First-principles data

formula; space group; case; functional; remark; solution energy E_sol excluding zero-point energy [eV]; solution energy with zero-point vibrational energy (ZPVE) evaluated at the r2SCAN level [eV]
VSi2; P6222, #180; bromine at an interstitial site, most stable site, Br takes a site of Si and pushes that atom out, Br next to 5 V and 9 Si, host Si displaced off the lattice sites, Br taken from Br2 gas; r2SCAN+rVV10 on rescaled r2SCAN geometries; "not checked against measurements; the lowest interstitial has a host atom off its site, which may take a high barrier to reach; in the undisturbed crystal it would dissolve less, bind to vacancies much more strongly and perhaps move faster"; 7.87; 7.90